## monoclinic K₂Ge₂Br₃I₃ (space group Cm, #8)
DFT (PBEsol) results
formation energy per atom: -1.06 eV/atom

## tetragonal Zr₃Hf₂N₅ (space group I4/mmm, #139)
DFT-LDA results
formation energy per atom: -2.44 eV/atom